Calculations on neutral antisite S on the Se sublattice (SSe) (site 6 of 7) in ordered WS₀.₂₅Se₁.₇₅ (space group P3m1, trigonal) (36-atom cell, from the pure elements) with PET-OMAD-S+D3(BJ) (machine-learned potential) yield a formation energy E_f of -0.7 eV.
With PBE+D3(BJ), we obtain for a neutral vacancy on the Se sublattice (VSe) (site 4 of 4) in ordered W₀.₇₅Mo₀.₂₅Se₂ (space group P-6m2, hexagonal) (36-atom cell, from the pure elements) a formation energy E_f of 3.2 eV.